DFT results

DFT-PBEsol gives O3-NaCoO2 a formation enthalpy of -1.4 eV/atom.
HSEsol+SOC gives rhombohedral CaGeF6 [No. 148] (fixed SrGeF6 cell) (remark: doubtful) a calculated band-gap energy of 8.7 eV.